- Sn3As2Se5S (P1): HSE06 ΔE_mix vs. P-3 Sn3As2S6 and P-3 Sn3As2Se6 0.836 meV atom⁻¹